Simulation summary

Within ωB97M-V//ωB97X-D3(BJ), the gas-phase proton-transfer reaction SiH2Cl2 + HCOOH → SiH2ClOCHO + HCl (remark: this method missed its lab check on activation energies) is found to have an activation enthalpy at 298 K relative to the separated reactants on the singlet surface of 60.5 kJ mol⁻¹.